Compound, Space group, Case, Functional, Remark, Net magnetic moment [μB per atom]
MgCoTi2, "F-43m, cubic", -, HSE06, doubtful, 0.30
iron oxychloride, "P2/c, monoclinic", lattice fixed to that of FeOBr, rVV10+SOC, -, 0.00